We ran harmonic phonons in HSE06 (as a correction to r2SCAN's) on Sr4Ta2O9 in P-3c1 and found that its rms vibrational amplitude of oxygen along a single axis at 298 K with the HSE06 hybrid functional is 0.099 Å and its average O phonon frequency (HSE06) is 418 cm⁻¹.
We ran HSE06 on orthorhombic MgSiN2 and found that its κph at 300 K along the most thermally conductive direction, from the BTE at the HSE06 level is 61.18 W m-1 K-1.
When Ca3Al2O6 in No. 139 is calculated with r2SCANh, the computed minimum vertical gap between the valence and conduction bands is 4.16 eV, the ρ is 3.58 g/cm3 and the decomposition energy (negative if stable) is 42 meV/atom. In experiments on Ca3Al2O6 (β, Pa-3), the density is 3.04 g/cm³.
When a (0001) slab of Rb2Te2 in No. 189 is calculated with r2SCAN+D3, the surface energy per unit area is 0.30 J/m².
When a (102) slab of Cu2AlBSe4 in No. 82 is calculated with r2SCAN, the surface energy per unit area is 0.45 J/m².
We ran r2SCAN on La2Co2Cl in P-6m2 and found that its middle principal plasma frequency normalised by the highest is 1, its solar absorptivity of a planar surface is 54 %, its T_vis (daylight, 200 nm thick film) is 0.00 %, its −ε1/ε2 at 555 nm is 0.00, its reflectance (555 nm) is 48 % and its reflectance contrast between polarisations at 555 nm is 24 points.
When chalcopyrite CuGaTe2 (temperature: 300, mass of: Te, mass: 32.1) is calculated with Boltzmann equation in the hybrid HSE06, with Te's mass set to 32.1, the κC/(κP + κC) at T = 300 K (phonon BTE, HSE06, mass substitution on one element) is 1.28 %, the four-phonon scattering fraction for heat-carrying phonons at 300 K (BTE, HSE06, one element's mass changed) is 15.2 %, the 50% heat accumulation mean free path Λ50 at 300 K from the Boltzmann transport equation (HSE06, mass substitution on one element) is 287.0 nm, the κ_lat(300 K) along the a axis from the BTE with HSE06 force constants and mass substitution on one element is 11.25 W m-1 K-1, the lattice thermal conductivity along the b axis at 300 K from the Boltzmann transport equation in HSE06 with the atomic mass of one element changed is 11.25 W m-1 K-1 and the c-axis lattice thermal conductivity κl at T = 300 K from Boltzmann transport with the HSE06 hybrid functional and a modified mass for one element is 12.01 W m-1 K-1.
We ran an optimally tuned hybrid (PBE-based) on Cu2CdSiTeSe3 in No. 8 and found that its tuned short-range exact-exchange admixture is 27.2 % and its spread of the Wannier function used for tuning is 0.71 Å².